Computed values

## PrSF (P4/nmm), O substitutional on F (O_F), x_O = 25%
DFT (PBEsol) results
total magnetic moment per cell: 7 Bohr magnetons
maximum local spin moment: 1.728 Bohr magnetons

## intermetallic ScRh2Sn (P4/mmm)
HSE06 hybrid DFT results
theoretical E_g: 0.00 eV

## intermetallic NbRu3Co2Al4 (P4mm), neutral Al vacancy defect (v_Al) (site 3 of 4), 40-atom supercell, elemental reference states
r2SCAN+rVV10 results
E_form: 3.81 eV

## V3Cr2 (I4/mmm)
DFT (PBEsol) results
electronic density of states near the Fermi level (within about 0.2 eV): 1.150 states/eV per atom
G_H: 37.94 GPa
Young's modulus E in the Hill approximation: 107.8 GPa
c11: 374.8 GPa
c12: 151.7 GPa
c13: 158.1 GPa